Simulation summary

Crystal	System	Functional	Remark	Initial-state O 1s binding-energy shift (relative to its element's mean in the defect-free film) [eV]	Initial-state O 1s binding-energy shift (relative to the same atom without the defect) [eV]
InGaZnO4 (amorphous)	O atom (bonded to 1 In and 2 Zn; 2.83 Å from the defect) at an O vacancy holding one H (charge -1; as H on metal; the missing O was bonded to 3 In and 1 Ga; nearest metals Ga at 2.0 Å, Ga at 2.2 Å, In at 2.3 Å, In at 2.3 Å and In at 2.9 Å)	r²SCAN	not checked against measurements; a learned potential made the glass; metals trap two of the electrons, and in HSE06 such forms are almost never as stable as charge +1; includes a lasting rearrangement of the glass; without the cell's charged background, about 0.2 eV higher per unit of positive charge; with the core hole its sign may differ	-0.62	0.09